DFT-r2SCAN gives a Ga atom (bonded to 4 O at 1.80 to 1.88 Å) in a-In–Ga–Zn–O with cation ratio In:Ga:Zn = 1:4:1 (defect-free, melt-quenched sample 2) (remark: such values missed their lab check; a learned potential made the glass; the sign means little, as η is near 1) a C_Q (e²qQ/h) of ⁷¹Ga of 14.1 MHz and an EFG tensor asymmetry of 0.90.
transition-state theory on HSE06-D3(BJ)//r2SCAN+rVV10 predicts that the reaction O-Ru(EtCp)* + H2O → O-Ru(OH)* + EtCpH (co-reactant's ligand exchange; following O-H* + Ru(EtCp)(dmpd) → O-Ru(EtCp)* + Hdmpd; the grafted Ru is bonded to one O and one OH of the surface; dmpd = 2,4-dimethylpentadienyl) on α-cristobalite SiO2(101) with 4.9 single silanols per nm² (1.63 nm² cell) (remark: r2SCAN+rVV10 missed its lab check on barriers; a lower path may exist; a spin crossing wasn't calculated; the products lie above the transition state) has a log10 of the rate coefficient in s⁻¹ for crossing the barrier out of the adsorbed state at 300 °C of 2.2 and a log10 of the rate coefficient in s⁻¹ for crossing the barrier out of the adsorbed state at 400 °C of 3.6.
scalar-relativistic r2SCAN predicts that an isolated pair of neutral H and Ga atoms (lowest electronic state found, spin-unrestricted) has an expectation value of the S² operator with the atoms 1.2 Å apart of 0.00 and an expectation value of the S² operator with the atoms 1.3 Å apart of 0.00.
PBE0-D3(BJ)/SMD//B3LYP-D4 predicts that the wet-chemical oxidation of the Ge-H bond in a GeH(SiH₃)F-H cluster representing SiGe by aqueous HO₂⁻ (3 extra explicit H2O, [etchant] = 1 M, multistep oxidation pathway) (remark: this method missed its lab check; ωB97M-V's barriers for Ge and SiGe are far above those from measured etch rates) has a largest free energy barrier at 25 °C measured from the reactants or any preceding minimum of 101.3 kJ/mol and a log10 of the pseudo-first-order Eyring rate constant per bond in s⁻¹ at 25 °C and 1 mol/L etchant of -5.0.
rev-vdW-DF2 gives the surface reaction TiBr₄(ads) + SiH₃(ads) → TiBr₃(ads) + SiH₃Br(ads) on Si-terminated C54 TiSi₂(111) (remark: this method puts whole depositions too far uphill; a pose with a barely broken bond is lower) a reaction energy with each species adsorbed separately of 0.30 eV.
ωB97M-V//ωB97X-D3(BJ) gives gaseous Fe(C2Me2)(CO)3 (name: (2-butyne)tricarbonyliron) (remark: not checked against measurements; far from the other functionals; a ground state's spin is unsure) an adiabatic ionization potential of 6.65 eV.
r2SCAN+rVV10 predicts that interstitial O at the coincidence interface of Si-terminated CoSi2(111) with two sheets of graphene (one solute atom per 1.10 nm², matched at 3:7 surface cells, rotated by 10.9°, graphene strained by 0.1% and 0.1%) (remark: not checked against measurements; an idealized interface, with no sites tried inside the graphene) has a free-surface segregation energy from an interstitial site in bulk CoSi2 (negative if bound) (solute on the graphene fracture surface) of 2.09 eV.
DFT-r2SCAN predicts that O on C's site next to O on C's site in 4H-SiC (P63mc) (4H polytype, charge 0, C1 symmetry, local vibrational mode: the highest of 2, mainly a stretch of Si-O) (remark: may lie within the host's longitudinal optical band) has a ¹⁶O → ¹⁸O isotope shift of the harmonic frequency (both defect O atoms substituted) of -13.0 cm^-1 and an isotope shift of the harmonic wavenumber (¹³C in place of ¹²C at a nearby C) of -20.0 cm-1.
CCSD(T)//ωB97X-D3(BJ) predicts that the gas-phase ion-pair formation e⁻ + HfOI → HfI⁺ + O⁻ + e⁻ (remark: not checked against measurements) has a thermochemical threshold at 0 K of 13.09 eV.
PBE0-D3(BJ)//ωB97X-D3(BJ) gives the gas-phase dissociation LiBr → Li + Br (remark: not checked against measurements) a BDE at 0 K of 4.06 eV.
rev-vdW-DF2//r2SCAN+rVV10 predicts that the reaction 1/2 Br2(g) → Br(surface) on clean Mo(110) surface after uptake of 3.6 Br atoms/nm² (in-plane supercell area: 0.84 nm2) (remark: r2SCAN+rVV10 missed its lab check) has an average reaction energy from zero to this coverage of -2.84 eV and a ΔEr averaged over the coverage interval starting at 1.2 nm⁻² and ending at this coverage of -2.85 eV.
r2SCAN+rVV10 predicts that a (010)-cut slab of θ-Al₂O₃ (C2/m) with 9 cationic layers and vacuum on both sides (indexed with a = 11.8 Å, b = 2.9 Å, c = 5.6 Å, no adsorbates) (remark: not checked against measurements) has a surface stress along the 5.61 Å cell edge (tensile positive) of -1.84 N/m, a surface stress component perpendicular to the 5.61 Å axis (positive in tension) of 0.39 N/m and an unsigned shear surface stress along the cell's 5.61 Å side of 0.62 N/m.